Calculated properties

[rev-vdW-DF2] the reaction Ta(CH3)3Cl2* → Ta(CH3)2Cl2* + CH3* on Al-terminated Al3Ta(110) precovered with 3.6 CH3CH(CH2)CH3 per nm², 1.4 nm² cell (remark: DFT didn't follow the whole path): length of the breaking Ta-C bond in the transition state = 2.87 Å, magnitude of the TS imaginary frequency with the slab atoms held fixed = 53 cm⁻¹, q_Bader(ads) at the TS = -0.35 e, ΔZPE‡ (forward) = -0.02 eV
[rev-vdW-DF2] surface reaction Ta(CH3)Cl2* → TaCl2* + CH3* on the N termination of ε-phase TaN(10-11): length of the breaking Ta-C bond in the transition state = 2.92 Å, magnitude of the TS imaginary frequency with the slab atoms held fixed = 163 cm⁻¹, q_Bader(ads) at the TS = -0.31 e, ΔZPE‡ (forward) = -0.01 eV